Computed values

## CsH2TeCl8 [P-1, triclinic]
r²SCAN+rVV10 results
electrons per atom (filled shells, Cs 5p): 6.0
band centre from the Fermi level (filled shells, Cs 5p): -6.75 eV
electrons per atom (filled shells, H 1s): 0.4
band centre from the Fermi level (filled shells, H 1s): -5.78 eV
electrons per atom (filled shells, Te 5s): 1.8
band centre from the Fermi level (filled shells, Te 5s): -12.13 eV

## W4Sc2Ge3C3 [C2/c, monoclinic]
r2SCAN results
electrons per atom (filled shells, Sc 3d): 2.0
band centre from the Fermi level (filled shells, Sc 3d): -3.08 eV
electrons per atom (filled shells, W 5d): 4.9
band centre from the Fermi level (filled shells, W 5d): -3.82 eV
electrons per atom (filled shells, Ge 4s): 1.4
band centre from the Fermi level (filled shells, Ge 4s): -9.19 eV